Y5ScAl4 (space group P4/mmm) by r2SCAN -> average volume per atom 24.7 A^3/atom
HfTaB2 (space group No. 38) by r2SCAN -> average volume per atom 12.0 A^3/atom